Ba$_2$Ge$_4$InZn$_3$ (space group P-4m2, No. 115) by r²SCAN → modulus of elasticity in shear 34.8 GPa, Young's modulus 86.9 GPa, ν 0.25, theoretical density 6.38 g cm⁻³, inverse volume compressibility 57.6 GPa, universal anisotropy index (5G_V/G$_R$ + K$_V$/K$_R$ − 6) 0.42
AgO$_5$SbSi (space group Pnna, No. 52) by r²SCAN → modulus of elasticity in shear 51.9 GPa, Young's modulus 132 GPa, ν 0.27, theoretical density 5.21 g cm⁻³, inverse volume compressibility 97.1 GPa, universal anisotropy index (5G_V/G$_R$ + K$_V$/K$_R$ − 6) 0.70
Bi4MnSe7 (space group C2/m) by r2SCAN+rVV10 → modulus of elasticity in shear 21.7 GPa, Young's modulus 55.2 GPa, ν 0.27, theoretical density 7.28 g cm⁻³, inverse volume compressibility 39.6 GPa, universal anisotropy index (5G_V/G$_R$ + K$_V$/K$_R$ − 6) 0.88
Ba2AgGa3 (space group Fmmm) by r²SCAN → modulus of elasticity in shear 19.7 GPa, Young's modulus 50.6 GPa, ν 0.29, theoretical density 5.60 g cm⁻³, inverse volume compressibility 39.2 GPa, universal anisotropy index (5G_V/G$_R$ + K$_V$/K$_R$ − 6) 0.04
Li2TiSiO5 (space group P4/nmm) by r²SCAN → modulus of elasticity in shear 68.6 GPa, Young's modulus 171 GPa, ν 0.25, theoretical density 3.11 g cm⁻³, inverse volume compressibility 106 GPa, universal anisotropy index (5G_V/G$_R$ + K$_V$/K$_R$ − 6) 0.83
AgMnOTe (space group P4/nmm, No. 129) by r²SCAN → modulus of elasticity in shear 23.3 GPa, Young's modulus 62.7 GPa, ν 0.35, theoretical density 6.40 g cm⁻³, inverse volume compressibility 56.8 GPa, universal anisotropy index (5G_V/G$_R$ + K$_V$/K$_R$ − 6) 4.9
CsH$_4$LiN$_2$O$_6$S$_2$ (space group P-1, No. 2) by r²SCAN → modulus of elasticity in shear 9.6 GPa, Young's modulus 24.7 GPa, ν 0.29, theoretical density 2.71 g cm⁻³, inverse volume compressibility 16.6 GPa, universal anisotropy index (5G_V/G$_R$ + K$_V$/K$_R$ − 6) 1.9
Co$_2$In$_3$Ti$_3$ (space group P-62m, No. 189) by r²SCAN → modulus of elasticity in shear 73.2 GPa, Young's modulus 183 GPa, ν 0.25, theoretical density 7.55 g cm⁻³, inverse volume compressibility 121 GPa, universal anisotropy index (5G_V/G$_R$ + K$_V$/K$_R$ − 6) 0.01
AgLa$_2$Si (space group P2$_1$/m, No. 11) by r²SCAN → modulus of elasticity in shear 23.3 GPa, Young's modulus 61.5 GPa, ν 0.32, theoretical density 6.17 g cm⁻³, inverse volume compressibility 56.1 GPa, universal anisotropy index (5G_V/G$_R$ + K$_V$/K$_R$ − 6) 0.71
AuSc3O6 (space group P-1) by r²SCAN → modulus of elasticity in shear 80.5 GPa, Young's modulus 210 GPa, ν 0.31, theoretical density 6.20 g cm⁻³, inverse volume compressibility 174 GPa, universal anisotropy index (5G_V/G$_R$ + K$_V$/K$_R$ − 6) 0.76
KNa$_2$NiO$_2$ (space group P2$_1$/c, No. 14) by r²SCAN → modulus of elasticity in shear 10.8 GPa, Young's modulus 29.9 GPa, ν 0.38, theoretical density 2.96 g cm⁻³, inverse volume compressibility 40.0 GPa, universal anisotropy index (5G_V/G$_R$ + K$_V$/K$_R$ − 6) 4.2
AgCu$_2$GeS$_4$ (space group I-42m, No. 121) by r²SCAN → modulus of elasticity in shear 23.9 GPa, Young's modulus 65.0 GPa, ν 0.36, theoretical density 4.69 g cm⁻³, inverse volume compressibility 78.0 GPa, universal anisotropy index (5G_V/G$_R$ + K$_V$/K$_R$ − 6) 1.2
AlFe$_4$Sc (space group F-43m, No. 216) by r²SCAN → modulus of elasticity in shear 61.0 GPa, Young's modulus 153 GPa, ν 0.25, theoretical density 5.95 g cm⁻³, inverse volume compressibility 102 GPa, universal anisotropy index (5G_V/G$_R$ + K$_V$/K$_R$ − 6) 0.78
Y6PtI10 (space group P-1) by r2SCAN+rVV10 → modulus of elasticity in shear 14.7 GPa, Young's modulus 36.1 GPa, ν 0.22, theoretical density 5.29 g cm⁻³, inverse volume compressibility 21.3 GPa, universal anisotropy index (5G_V/G$_R$ + K$_V$/K$_R$ − 6) 0.44
C$_4$Hf$_5$Ta (space group C2/m, No. 12) by r²SCAN → modulus of elasticity in shear 73.1 GPa, Young's modulus 195 GPa, ν 0.33, theoretical density 12.9 g cm⁻³, inverse volume compressibility 194 GPa, universal anisotropy index (5G_V/G$_R$ + K$_V$/K$_R$ − 6) 8.1
Ag$_4$BaMg$_4$ (space group I4/m, No. 87) by r²SCAN → modulus of elasticity in shear 14.0 GPa, Young's modulus 37.9 GPa, ν 0.35, theoretical density 4.91 g cm⁻³, inverse volume compressibility 42.9 GPa, universal anisotropy index (5G_V/G$_R$ + K$_V$/K$_R$ − 6) 1.8
In$_2$MgSrZn$_2$ (space group P-3m1, No. 164) by r²SCAN → modulus of elasticity in shear 15.3 GPa, Young's modulus 41.5 GPa, ν 0.35, theoretical density 5.52 g cm⁻³, inverse volume compressibility 45.5 GPa, universal anisotropy index (5G_V/G$_R$ + K$_V$/K$_R$ − 6) 4.6
PScTi (space group P4/nmm, No. 129) by r²SCAN → modulus of elasticity in shear 79.9 GPa, Young's modulus 198 GPa, ν 0.24, theoretical density 4.12 g cm⁻³, inverse volume compressibility 126 GPa, universal anisotropy index (5G_V/G$_R$ + K$_V$/K$_R$ − 6) 0.37
BaGa$_2$Mg$_5$ (space group Immm, No. 71) by r²SCAN → modulus of elasticity in shear 27.2 GPa, Young's modulus 66.3 GPa, ν 0.22, theoretical density 3.30 g cm⁻³, inverse volume compressibility 39.4 GPa, universal anisotropy index (5G_V/G$_R$ + K$_V$/K$_R$ − 6) 0.90
GeO$_4$Sn (space group I4$_1$md, No. 109) by r²SCAN → modulus of elasticity in shear 107 GPa, Young's modulus 277 GPa, ν 0.29, theoretical density 6.60 g cm⁻³, inverse volume compressibility 211 GPa, universal anisotropy index (5G_V/G$_R$ + K$_V$/K$_R$ − 6) 2.0
Al$_2$SrTe$_4$ (space group P4/nbm, No. 125) by r2SCAN+rVV10 → modulus of elasticity in shear 17.9 GPa, Young's modulus 44.5 GPa, ν 0.24, theoretical density 4.69 g cm⁻³, inverse volume compressibility 28.3 GPa, universal anisotropy index (5G_V/G$_R$ + K$_V$/K$_R$ − 6) 0.49
Pd3Ag2Sn (space group Cmmm) by r²SCAN → modulus of elasticity in shear 44.7 GPa, Young's modulus 121 GPa, ν 0.35, theoretical density 11 g cm⁻³, inverse volume compressibility 135 GPa, universal anisotropy index (5G_V/G$_R$ + K$_V$/K$_R$ − 6) 1.2
S$_6$Sc$_3$Sn (space group R-3, No. 148) by r²SCAN → modulus of elasticity in shear 29.7 GPa, Young's modulus 78.2 GPa, ν 0.32, theoretical density 3.31 g cm⁻³, inverse volume compressibility 71.3 GPa, universal anisotropy index (5G_V/G$_R$ + K$_V$/K$_R$ − 6) 0.21
O$_{11}$Ti$_4$Y$_2$ (space group C2/c, No. 15) by r²SCAN → modulus of elasticity in shear 65.6 GPa, Young's modulus 171 GPa, ν 0.31, theoretical density 4.57 g cm⁻³, inverse volume compressibility 137 GPa, universal anisotropy index (5G_V/G$_R$ + K$_V$/K$_R$ − 6) 0.73
Ca$_2$Ir$_3$RhSi$_4$ (space group P-4m2, No. 115) by r²SCAN → modulus of elasticity in shear 50.8 GPa, Young's modulus 138 GPa, ν 0.36, theoretical density 8.67 g cm⁻³, inverse volume compressibility 160 GPa, universal anisotropy index (5G_V/G$_R$ + K$_V$/K$_R$ − 6) 0.24
Al$_{12}$La$_4$Pd (space group Im-3m, No. 229) by r²SCAN → modulus of elasticity in shear 58.9 GPa, Young's modulus 140 GPa, ν 0.19, theoretical density 4.59 g cm⁻³, inverse volume compressibility 75.6 GPa, universal anisotropy index (5G_V/G$_R$ + K$_V$/K$_R$ − 6) 0.04
beta-La2WO6 (space group P212121) by r²SCAN → modulus of elasticity in shear 46.9 GPa, Young's modulus 126 GPa, ν 0.34, theoretical density 7.40 g cm⁻³, inverse volume compressibility 128 GPa, universal anisotropy index (5G_V/G$_R$ + K$_V$/K$_R$ − 6) 0.21
BiPd$_5$Sc$_6$ (space group Immm, No. 71) by r²SCAN → modulus of elasticity in shear 32.1 GPa, Young's modulus 87.4 GPa, ν 0.36, theoretical density 7.36 g cm⁻³, inverse volume compressibility 104 GPa, universal anisotropy index (5G_V/G$_R$ + K$_V$/K$_R$ − 6) 0.16
Fe$_2$La$_2$O$_7$Sr (space group I4mm, No. 107) by r2SCAN+U → modulus of elasticity in shear 83.0 GPa, Young's modulus 212 GPa, ν 0.28, theoretical density 6.29 g cm⁻³, inverse volume compressibility 161 GPa, universal anisotropy index (5G_V/G$_R$ + K$_V$/K$_R$ − 6) 0.02
Ag$_3$Al$_4$Ca$_2$Sn (space group P-4m2, No. 115) by r²SCAN → modulus of elasticity in shear 27.2 GPa, Young's modulus 71.9 GPa, ν 0.32, theoretical density 4.90 g cm⁻³, inverse volume compressibility 66.6 GPa, universal anisotropy index (5G_V/G$_R$ + K$_V$/K$_R$ − 6) 0.19
Sc2AuZn3 (space group Pmm2) by r²SCAN → modulus of elasticity in shear 51.9 GPa, Young's modulus 132 GPa, ν 0.27, theoretical density 7.61 g cm⁻³, inverse volume compressibility 91.5 GPa, universal anisotropy index (5G_V/G$_R$ + K$_V$/K$_R$ − 6) 0.31
Sr5Sb3 (space group P63/mcm) by r2SCAN+rVV10 → modulus of elasticity in shear 23.0 GPa, Young's modulus 56.4 GPa, ν 0.23, theoretical density 4.60 g cm⁻³, inverse volume compressibility 32.4 GPa, universal anisotropy index (5G_V/G$_R$ + K$_V$/K$_R$ − 6) 0.58